compound, symmetry, theory, mean interatomic distance between gold and its 11 nearest neighbouring atoms [Å]
Zr₄AgAu₃Zn₄, #44, r2SCAN, 2.898